When ZrTi3S5O3 (space group Amm2) is calculated with r²SCAN+rVV10 (remark: doubtful: it includes the strain energy of another functional's geometry), the energy of mixing from ZrTi3O8 and ZrTi3S8 in the Cmmm structure is 140.5 meV/atom.